With PBEsol, we obtain for Mn_2 on bare wz-ZnO(10-10) (lowest-energy geometry found, no chemical reaction with the support) (remark: the same calculation in r2SCAN+rVV10 missed its lab check; the intact adatom is only metastable) an average adatom–adatom binding energy per atom of the cluster, isolated-adatom reference (positive = attractive) of 0.29 eV and a binding energy of one atom to the rest of the adsorbed cluster, relative to an isolated adatom (positive if bound) of 0.58 eV.
Calculations on a 5-atom Mg cluster on bare β-Si3N4(0001) (lowest form found, unreacted with the surface) with rev-vdW-DF2 (remark: the same calculation in r2SCAN+rVV10 missed its lab check; an atom lies within the surface; the intact adatom is only metastable; a cluster changed between flat and heaped in this method; the surface is metastable, as it has a lower form; the flat form isn't level) yield an average adatom–adatom binding energy per atom of the cluster, isolated-adatom reference (positive = attractive) of -0.05 eV and a binding energy of one atom to the rest of the adsorbed cluster, relative to an isolated adatom (positive if bound) of -0.60 eV.
Calculations on 2-atom rhenium nucleus on α-cristobalite SiO2(101) bearing 4.9 single (non-geminal) silanols per nm² (lowest-energy geometry found, no chemical reaction with the support) with rev-vdW-DF2 (remark: the same calculation in r2SCAN+rVV10 missed its lab check; rests on an intact structure that is metastable against reacting with the surface) yield an average adatom–adatom binding energy per atom of the cluster, isolated-adatom reference (positive = attractive) of 2.35 eV, a binding energy of one atom to the rest of the adsorbed cluster, relative to an isolated adatom (positive if bound) of 4.69 eV, a formation energy per atom relative to the bulk metal of 5.47 eV and a cohesive energy per atom of the adsorbed cluster, including its bonding to the surface, vs. free atoms (positive = bound) of 2.61 eV.
Calculations on 2-atom Cu cluster on clean Si(100), p(2×2) asymmetric-dimer reconstruction (lowest-energy geometry found, no chemical reaction with the support) with r2SCAN+rVV10 (remark: this method missed its lab check; may include a change of the surface itself; an atom lies within the surface; includes the cost of raising sunken adatoms to the surface; the intact adatom is only metastable) yield an average adatom–adatom binding energy per atom of the cluster, isolated-adatom reference (positive = attractive) of -0.02 eV and a binding energy of one atom to the rest of the adsorbed cluster, relative to an isolated adatom (positive if bound) of -0.05 eV.